Computed values

Task: estimate the DFT (r2SCAN) result for the recoil ejection of HfBr from the surface of initially bare monoclinic HfO2(-111), then modified (added HBr: 0.8 per nm²) (kick along the outward normal to the group HfBr as a whole with ligands that it shared with its neighbours, which has 6 Hf-O and 2 Br-Hf bonds to the surface and whose Hf lies 2.03 Å below the highest atom, 1.31 nm² cell at 0 K).
Answer: average Bader charge on the bonded O neighbours prior to recoil -1.29 e